DFT results

r²SCAN predicts that ErPd3Zn2 [P-3m1] has a formation energy of -0.71 eV per atom.
r2SCANh gives Bi₂₄Ga₇LuO₄₈ [Cm] (remark: with spin-orbit coupling) an energy above competing phases of 93 meV/atom.
HSEsol gives Cd8Al8Sb7PTe8 [P1] a net magnetic moment of 0.00 μB per atom.
r²SCAN predicts that the (100) surface of Mg2WO5 [Cmcm] has a surface energy of 0.84 J/m².
r2SCAN+rVV10 gives Bi3AsS6 [P21/m] a net magnetic moment of 0.00 μB per atom.
r²SCAN gives the Ir₆MoTi (110) surface [Fm-3m] a work function of 4.60 eV.
the study of doping limits (r2SCAN+rVV10, against HSE06's band edges) predicts that Ba₂Sb₂Zn [Ibam] has a n-type doping limit below the conduction-band bottom of 0.07 eV, a p-type doping limit above the valence-band top of -0.38 eV and a higher doping limit of 0.07 eV.
an optimally tuned hybrid (PBE-based, with a spin-orbit correction) gives defect chalcopyrite CdGa2Se4 [I-4] a calculated excess of the least direct gap over the band gap, by the optimally tuned hybrid of 0.00 eV.